DFT results

We ran PET-OMat-S+D3(BJ) (machine-learned potential) on 1T-VCl₂ (remark: not the ground state) and found that its Hill-averaged shear modulus G_H is 13.02 GPa, its modulus of elasticity (Hill average) is 31.91 GPa, its second-order elastic constant C11 is 78.19 GPa, its second-order elastic constant C12 is 10.04 GPa, its second-order elastic constant C13 is 9.44 GPa and its second-order elastic constant C33 is 13.94 GPa.
When sperrylite (PtAs₂) is calculated with PBE, the Hill-averaged shear modulus G_H is 83.28 GPa, the modulus of elasticity (Hill average) is 206.8 GPa, the second-order elastic constant C11 is 287.4 GPa, the second-order elastic constant C12 is 56.52 GPa, the second-order elastic constant C44 is 66.78 GPa and the Poisson's ratio (Hill) is 0.242.
When InBAsP (Pmn21) is calculated with PET-OMat-S (machine-learned potential), the Hill-averaged shear modulus G_H is 50.54 GPa and the modulus of elasticity (Hill average) is 125.8 GPa.
We ran PBE on wurtzite MgS and found that its Hill-averaged shear modulus G_H is 19.46 GPa, its modulus of elasticity (Hill average) is 52.31 GPa, its second-order elastic constant C11 is 84.56 GPa, its second-order elastic constant C12 is 46.51 GPa and its second-order elastic constant C13 is 39.99 GPa.
We ran PET-OMat-S (machine-learned potential) on Ni₆Li₆Zn₂SnGe (Fmm2, No. 42) and found that its Hill-averaged shear modulus G_H is 37.02 GPa and its modulus of elasticity (Hill average) is 96.67 GPa.
When HgZnS₂ (P3m1, No. 156) is calculated with Stillinger-Weber (force field), the Hill-averaged shear modulus G_H is 28.10 GPa, the modulus of elasticity (Hill average) is 76.08 GPa, the second-order elastic constant C11 is 130.3 GPa, the second-order elastic constant C12 is 67.36 GPa, the second-order elastic constant C13 is 63.92 GPa and the second-order elastic constant C33 is 130.1 GPa.
When trigonal Te (P3221) is calculated with PBEsol, the Hill-averaged shear modulus G_H is 24.99 GPa, the modulus of elasticity (Hill average) is 61.66 GPa, the second-order elastic constant C11 is 57.66 GPa, the second-order elastic constant C12 is 13.76 GPa, the second-order elastic constant C13 is 35.14 GPa and the second-order elastic constant C33 is 90.73 GPa. As measured, it has a shear modulus of 16 GPa (trigonal), a Young's modulus of 41.2 GPa (A8), a C11 of 32.7 GPa (trigonal, single crystal, constant electric field), a C12 of 9 GPa (single crystal, 293 K, ultrasonic), a C13 of 24.9 GPa (single crystal) and a C33 of 72.2 GPa (trigonal, single crystal).
When PbGe₃ (R3m, No. 160) is calculated with PET-OMAD-S (machine-learned potential), the Hill-averaged shear modulus G_H is 18.64 GPa, the modulus of elasticity (Hill average) is 49.45 GPa, the second-order elastic constant C11 is 74.44 GPa, the second-order elastic constant C12 is 34.20 GPa, the second-order elastic constant C13 is 31.42 GPa and the second-order elastic constant C33 is 85.50 GPa.